DFT results

At the WC level, a (001)-oriented rock-salt calcium monotelluride surface (12.6 Å thin film) (remark: doubtful: it includes the strain energy of another functional's geometry) shows an E<sub>surf</sub> of 0.4 J/m².
At the PBEsol level, a (0001)-oriented α-rhombohedral elemental boron surface (4.2 Å thin film) shows an E<sub>surf</sub> of 3.6 J/m².
According to PBE, the (001) face of LiAlO<sub>2</sub> (lithium aluminium oxide) (P4<sub>1</sub>2<sub>1</sub>2, tetragonal) (6.3 Å thin film) (remark: doubtful: it includes the strain energy of another functional's geometry) has an E<sub>surf</sub> of 1.6 J/m².
At the LDA level, a (100)-oriented Li<sub>3</sub>Cl<sub>2</sub>I surface (I4/mmm, tetragonal) (7.8 Å thin film) shows an E<sub>surf</sub> of 0.2 J/m².